DFT results

crystal & symmetry & functional & remark & formation energy referenced to the I-4 phases of BeCd$_4$Se$_5$ and BeCd$_4$S$_5$ [meV per atom] \\
\hline
monoclinic BeCd$_4$Se$_2$S$_3$ & #5 & N12-SX & doubtful: it includes the strain energy of another functional's geometry & 4.633 \\